ordered Hf0.4Zr0.2Ti0.4S2 (space group P-3m1, #164), neutral point defect V_{Ti}, cell size N_atoms = 45 | DD-r2SCANH | computed maximum bandgap in the neighbourhood of the Fermi energy: 1.127 eV | computed electronic gap between occupied and empty levels: 1.127 eV
ordered Ga0.75Al0.25P0.25As0.75 (space group P3m1, #156), (11-20) face, 9.9 Å thick film | HISS+SOC | ionization potential (IP): 5.9 eV
InGa2Al3P6 (space group C2), (100) surface, 17.6 Å film | N12-SX | computed lowest direct bandgap: 1.925 eV
PbCdSnTe3 (space group P1, #1), neutral point defect Pb_{Te} (next to 3 Cd, 2 Pb and 1 Sn), cell size N_atoms = 36 | PBEsol | computed electronic gap between occupied and empty levels: 0.000 eV
Ca6RhPt (space group P-31c, #163), neutral point defect Pt_{Rh}, cell size N_atoms = 32 | r²SCAN | DOS within ~0.4 eV of EF: 0.548 states/eV per atom
In3N2As (space group P3m1) | HSE06 | DOS within ~0.4 eV of EF: 0.102 states/eV per atom
Au5Ag4Ge (space group P4/mmm, #123) | PBEsol+D3(BJ) | DOS within ~0.2 eV of EF: 0.316 states/eV per atom
Fe12Ga2SiGe (space group I4/mmm) | PBEsol | calculated density: 8.484 g/cm^3 | mean NN distance: 2.411 Å | cell parameter a: 5.626 Å | length of lattice vector c: 11.26 Å | mean separation ⟨d⟩ between silicon and its 8 closest neighbors: 2.389 Å | mean separation ⟨d⟩ between germanium and its 8 closest neighbors: 2.442 Å
wolframite-type ScTaO4 (space group P2/c), Ir substituting for Sc, 1 in 8 | HSE06 | cell parameter a: 4.781 Å | length of lattice vector b: 5.684 Å | length of lattice vector c: 5.105 Å | average distance from the impurity site to the 6 nearest atoms: 2.062 Å | change in average atomic volume: -0.518 %
MnFeNi5Ga (space group Amm2) | PET-OMat-S (machine-learned potential) | compression modulus: 104 GPa
BaMo3Te3 (space group P63/m, #176) | r2SCAN+SOC | DOS within ~0.4 eV of EF: 0.520 states/eV per atom
InGaBP3 (space group Cm, #8), neutral point defect H_{i}, cell size N_atoms = 36 | Hartree-Fock | M_tot per cell: 1 μB | largest local spin magnetic moment μ_spin: 0.437 μB
Pt2NiAg (space group R-3m, #166), (11-20) face, 5.5 Å thick film | r²SCAN | mean NN distance: 2.588 Å | slab thickness between the outermost nuclei: 4.362 Å | minimum interatomic distance: 2.510 Å
CrPt3 (space group I4/mmm, #139) | PBEsol+DMFT | largest local d moment surviving at long times in the paramagnet: 3.161 μB | largest equal-time local magnetic moment of any d shell: 3.518 μB
ordered CoGe0.375Si0.625 (space group R3, #146), neutral point defect B_{i}, cell size N_atoms = 64 | r²SCAN | largest displacement of a host atom: 0.313 Å
Cu2Cr3SbSe8 (space group R-3m), neutral Cu vacancy, 28-atom cell, from the pure elements | PBEsol | E_f: 0.5 eV
Ti3RhPt2, (110)-oriented film, ~8 Å slab cut parallel to {110} of the tetragonal parent structure, with Pd occupying the outermost Pt sites | HSE06 (remark: doubtful) | magnetic moment per atom: 0.5 μB per atom
Y6Sb2As3Te (space group P-1, #2), neutral point defect Sb_{As} (site 1 of 2), cell size N_atoms = 36 | HSE06 | DOS within ~0.4 eV of EF: 0.177 states/eV per atom
Sc4Pd2NiZn (space group R-3m, #166), point defect Ag_{Zn}, substituted fraction x = 1/4 | r2SCAN+SOC | ΔE_sub: 0.3 eV
Sc6P2As3Sb (space group C2/m, #12) | PBEsol | formation energy from the elements: -1.4 eV/atom
Au3Ag3Al2 (space group P-62m), neutral O interstitial, 24-atom cell | LDA | DOS within ~0.4 eV of EF: 0.209 states/eV per atom
Sr2AgZn (space group Amm2, #38), (010) face, 4.5 Å thick film | optB88-vdW | DOS within ~0.2 eV of EF: 0.547 states/eV per atom
La2PdCu (space group Amm2, #38), (010) face, 5.9 Å thick film | r²SCAN | DOS within ~0.2 eV of EF: 0.895 states/eV per atom
ordered Ga0.625Al0.375P0.75As0.25 (space group Cm, #8), point defect Si_{P} (site 4 of 6), substituted fraction x = 1/12 | MGGAC | computed maximum bandgap in the neighbourhood of the Fermi energy: 1.855 eV | computed electronic gap between occupied and empty levels: 0.000 eV